crystal	symmetry	case	functional	DOS within ~0.2 eV of E_F [states/eV per atom]
Ti2Ta2Nb2C3	C2/m	+1.5% biaxial strain in the (001) plane	WC	0.629